Computed values

r²SCAN predicts that the (100) surface of NaCoPtO4 [Pnma] (no spin) has a surface formation energy of 0.72 J/m2.
GGA-PBEsol gives the Zr3NbN2 (111) surface [Amm2] a surface formation energy of 2.44 J/m2.
r²SCAN+rVV10 gives the SbBr4 (111) surface [P-43m] a surface formation energy of 0.08 J/m2.
r²SCAN gives the sodium fluoroberyllate (011) surface [Ama2] a surface formation energy of 0.50 J/m2.
r²SCAN gives the CoFe4Te4 (102) surface [Pmm2] (remark: may be polar) a surface formation energy of 0.53 J/m2.
r²SCAN predicts that the (221) surface of Re3Ni [Pm-3m] (no spin) has a surface formation energy of 3.07 J/m2.
r²SCAN gives the YAc3Be4O10 (001) surface [P1] a surface formation energy of 1.21 J/m2.
r²SCAN+rVV10 predicts that the CsK8Br (0001) surface [P3m1] has a surface formation energy of 0.15 J/m2.
r²SCAN gives the Pb4HfSn2TeO13 (110) surface [P21] a surface formation energy of 0.98 J/m2.
r²SCAN+rVV10 gives the CuC2H6SeCl (10-2) surface [P21/c] a surface formation energy of 0.24 J/m2.
r²SCAN predicts that the (121) surface of YTcRu [Imma] has a surface formation energy of 2.00 J/m2.
r²SCAN+rVV10 gives the vanadium dioxyfluoride (101) surface [Pnma] a surface formation energy of 0.26 J/m2.
r²SCAN gives the Ga2CN (100) surface [P-4m2] a surface formation energy of 0.57 J/m2.
r²SCAN predicts that the Tb4Ti3O12 (-121) surface [P-1] has a surface formation energy of 1.25 J/m2.
r²SCAN+rVV10 predicts that the Zn3TeS2 (310) surface [Cmc21] has a surface formation energy of 0.52 J/m2.
r²SCAN gives the CaSn2As2 (0001) surface [R-3m] a surface formation energy of 0.19 J/m2.
r²SCAN+rVV10 predicts that the sodium tin trichloride (11-20) surface [R3c] has a surface formation energy of 0.23 J/m2.
r²SCAN predicts that the (116) surface of ZrSi2 [P42/nmc] has a surface formation energy of 1.61 J/m2.
r²SCAN gives the Cu3Ge2Si3P6 (100) surface [I-43m] a surface formation energy of 1.13 J/m2.
r²SCAN+rVV10 gives the (11-21) surface of WSbI [P63mc] (remark: may be polar) a surface formation energy of 0.33 J/m2.
r²SCAN+rVV10 gives a (001)-oriented surface of Cs3(P2O2F10)(PF6) [P-1] a surface formation energy of 0.15 J/m2.
r²SCAN gives the (10-17) surface of Ti5GeN4 [P63/mmc] a surface formation energy of 2.09 J/m2.
r²SCAN predicts that the Cs2HgZn2GeTe6 (111) surface [C2/c] (remark: perhaps lowered by a distortion) has a surface formation energy of 0.25 J/m2.
r²SCAN predicts that the Ag2AuGe2Si3P6 (112) surface [I-42m] (remark: may be polar) has a surface formation energy of 0.98 J/m2.